Computed values

At the r2SCAN level, UO₂Cl₂ [No. 62] shows a density ρ of 5.25 g/cm^3, a formation energy with respect to competing phases of -80 meV/atom and an atomization energy per atom of 5.37 eV/atom. Experimentally, it has a density of 5.43 g/cm³.
At the r²SCAN+rVV10 level, Li₂CaSiO₄ [No. 121] shows a density ρ of 3.00 g/cm^3, a formation energy with respect to competing phases of -27 meV/atom and an atomization energy per atom of 5.66 eV/atom.
At the PBEsol level, LiBi2SbO6 [R3] shows a density ρ of 8.11 g/cm^3.
At the PBEsol level, La₃PtCd₅ [No. 189] shows a density ρ of 8.67 g/cm^3 and a density of states at the Fermi energy of 0.88 per eV per atom.
At the PBEsol level, Zr3Al [Pm-3m] shows a density ρ of 6.16 g/cm^3 and a density of states at the Fermi energy of 0.67 per eV per atom. When Zr3Al (Pm-3m) is measured, the density is 5.971 g/cm³ (X-ray density).
According to r2SCAN, Ti₃Nb₂Si₃C [No. 193] has a density ρ of 5.50 g/cm^3, a formation energy with respect to competing phases of 39 meV/atom, an atomization energy per atom of 6.21 eV/atom and a density of states at the Fermi energy of 0.27 per eV per atom.
According to r²SCAN+rVV10, InTeI [R3m] has a density ρ of 5.19 g/cm^3, a formation energy with respect to competing phases of 21 meV/atom and an atomization energy per atom of 2.71 eV/atom. When InTeI (monoclinic, P21/c) is measured, the density is 5.07 g/cm³ (experimental density, not X-ray).
At the r2SCAN level, Rb₄WRe₂O₁₂ [No. 122] shows a density ρ of 4.34 g/cm^3, a formation energy with respect to competing phases of 41 meV/atom and an atomization energy per atom of 5.29 eV/atom.
According to r2SCAN, SrIn3Ge [I4mm] has a density ρ of 6.04 g/cm^3, an atomization energy per atom of 2.90 eV/atom and a density of states at the Fermi energy of 0.301 per eV per atom.
At the r²SCAN+rVV10 level, Ac₂AsO₄(N₃) [No. 2] shows a density ρ of 5.71 g/cm^3, a formation energy with respect to competing phases of 103 meV/atom and an atomization energy per atom of 5.71 eV/atom.
At the r2SCAN level, TaPt₃ [No. 51] shows a density ρ of 20.39 g/cm^3, a formation energy with respect to competing phases of 9 meV/atom, an atomization energy per atom of 7.01 eV/atom and a density of states at the Fermi energy of 0.42 per eV per atom.
According to r²SCAN+rVV10, Pb₃Bi₂ [No. 166] has a density ρ of 11.32 g/cm^3, a formation energy with respect to competing phases of 81 meV/atom, an atomization energy per atom of 2.80 eV/atom and a density of states at the Fermi energy of 0.54 per eV per atom.
At the r²SCAN+rVV10 level, Mg₂NiSn [No. 225] shows a density ρ of 5.30 g/cm^3, an atomization energy per atom of 2.99 eV/atom and a density of states at the Fermi energy of 0.408 per eV per atom.
According to r2SCAN, RaPdH₂ [No. 127] has a density ρ of 7.84 g/cm^3, a formation energy with respect to competing phases of 1 meV/atom, an atomization energy per atom of 3.07 eV/atom and a density of states at the Fermi energy of 0.05 per eV per atom.
According to r2SCAN, NiSi₄ [No. 166] (no spin) has a density ρ of 3.41 g/cm^3, an atomization energy per atom of 4.83 eV/atom and a density of states at the Fermi energy of 0.196 per eV per atom.
According to r2SCAN, costibite CoSbS has a density ρ of 6.92 g/cm^3, a formation energy with respect to competing phases of 10 meV/atom, an atomization energy per atom of 3.77 eV/atom and a density of states at the Fermi energy of 0.04 per eV per atom. Experiment gives CoSbS (Pmn21) a density of 6.87 g/cm³ (marcasite type, 298 K, ordered, mineral costibite, X-ray density).
At the r²SCAN+D4 level, Ga₄P₃SCl [No. 29] shows a density ρ of 3.74 g/cm^3 and a formation energy with respect to competing phases of 11 meV/atom.
According to r²SCAN+rVV10, Se₆Br₂ [No. 5] has a density ρ of 4.61 g/cm^3, a formation energy with respect to competing phases of 36 meV/atom and an atomization energy per atom of 2.41 eV/atom.
At the r²SCAN+rVV10 level, HgCdS2 [Pmn21] shows a density ρ of 6.37 g/cm^3 and an atomization energy per atom of 2.51 eV/atom.
According to r²SCAN+rVV10, Rb₂Cr₂O₇ [No. 15] has a density ρ of 3.44 g/cm^3, a formation energy with respect to competing phases of -28 meV/atom and an atomization energy per atom of 4.71 eV/atom. As measured, Rb2Cr2O7 (triclinic, P-1) has a density of 3.125 g/cm³.
According to r²SCAN+rVV10, NaB₂F₇ [No. 63] has a density ρ of 2.13 g/cm^3 and an atomization energy per atom of 5.11 eV/atom.
According to r2SCAN, Hf₄BSe₃ [No. 160] has a density ρ of 11.02 g/cm^3, a formation energy with respect to competing phases of 36 meV/atom, an atomization energy per atom of 6.13 eV/atom and a density of states at the Fermi energy of 0.38 per eV per atom.
According to r2SCAN, WH₂ [No. 225] has a density ρ of 14.56 g/cm^3, an atomization energy per atom of 3.87 eV/atom and a density of states at the Fermi energy of 0.30 per eV per atom.
At the r²SCAN+rVV10 level, Sc2VO4(AsO4) [I-4m2] shows a density ρ of 4.12 g/cm^3, a formation energy with respect to competing phases of 1 meV/atom and an atomization energy per atom of 6.12 eV/atom.
At the r2SCAN level, Pb2SiSe4 [P2/c] shows a density ρ of 5.54 g/cm^3, a formation energy with respect to competing phases of 72 meV/atom and an atomization energy per atom of 3.48 eV/atom.
According to PBE, LuBC [No. 63] has a density ρ of 9.17 g/cm^3, a formation energy with respect to competing phases of 37 meV/atom, an atomization energy per atom of 6.56 eV/atom and a density of states at the Fermi energy of 0.17 per eV per atom.
At the r2SCAN level, ThRhP [P63/mmc] shows a density ρ of 10.28 g/cm^3, an atomization energy per atom of 6.37 eV/atom and a density of states at the Fermi energy of 0.34 per eV per atom.
According to r2SCAN, Ru₃Al₂Si₂ [No. 139] has a density ρ of 7.60 g/cm^3, a formation energy with respect to competing phases of 88 meV/atom, an atomization energy per atom of 5.71 eV/atom and a density of states at the Fermi energy of 0.11 per eV per atom.
According to r2SCAN, ordered Hf₀.₇₅Ti₀.₂₅O₂ [No. 42] has a density ρ of 9.04 g/cm^3 and an atomization energy per atom of 7.52 eV/atom.
According to r²SCAN+rVV10, NdPtAsO [No. 59] has a density ρ of 10.02 g/cm^3 and a density of states at the Fermi energy of 0.329 per eV per atom.
At the r²SCAN+rVV10 level, Pb3InS3I [P3m1] shows a density ρ of 6.78 g/cm^3, a formation energy with respect to competing phases of 51 meV/atom and an atomization energy per atom of 3.43 eV/atom.
According to r2SCAN, ScHfTi2N4 [P4/mmm] has a density ρ of 7.41 g/cm^3, a formation energy with respect to competing phases of 57 meV/atom, an atomization energy per atom of 6.83 eV/atom and a density of states at the Fermi energy of 0.37 per eV per atom.